Calculated properties

PET-MAD-S 1.6 (machine-learned potential) predicts that a (100) slab of BAlN₂ (Pmn2₁) (thickness t = 9.9 Å) has a specific surface energy of 0.87 J/m2.